Computed values

Q: What does DFT-PBEsol give for neutral Al_i in Al4As3Sb in P3m1 (64-atom cell, from the pure elements)?
A: The E_form is 2.22 eV.

Q: What does DFT (r2SCAN) give for Zr2Nb2Ru in R3m?
A: The calculated density is 8.465 g cm⁻³, the mean nearest-neighbour distance is 2.791 Å, the length of lattice vector a is 4.693 Å, the c-axis lattice parameter is 14.48 Å, the avg. distance from Zr to its 4 NNs is 2.859 Å and the avg. distance from Nb to its 4 NNs is 2.805 Å.

Task: estimate the hybrid DFT (HSE06) result for neutral V_Sb (site 1 of 3) in Sc6Sb5Se in C2/m (36-atom cell, from the pure elements) (remark: doubtful: it includes the strain energy of another functional's geometry).
Answer: E_form 3.45 eV

Task: estimate the hybrid DFT (HSE06) result for the (11-20) surface plane of BaPdNiZn in R3m (6.5 Å film) (remark: doubtful: it includes the strain energy of another functional's geometry).
Answer: E_surf 0.83 J m-2